Calculated properties

| Formula | Symmetry | System | Method | Remark | Result |
|---|---|---|---|---|---|
| PuGe3 | Pm-3m | - | LDA | not the ground state | density of states within about 0.2 eV of the Fermi level 1.656 states/eV per atom; mean Fermi velocity 2.083 10⁵ m/s; spin polarisation near the Fermi level 60.35 %; largest spin moment on one atom 4.423 μB |
| MgNi5Sn | P4/mmm | fixed MgPd5Sn cell | PBEsol+SOC | - | density of states within about 0.2 eV of the Fermi level 1.302 states/eV per atom; largest spin moment on one atom 0.361 μB; largest orbital moment on one atom, in size 0.039 μB |
| Rb2CuVCl6 | P-3m1 | - | LDA | - | density of states within about 0.2 eV of the Fermi level 0.682 states/eV per atom; spin polarisation near the Fermi level 99.50 %; largest spin moment on one atom 1.888 μB |
| Ba2In7Sn | P-4m2 | under 0.5 GPa pressure | r2SCAN | doubtful | density of states within about 0.2 eV of the Fermi level 0.258 states/eV per atom |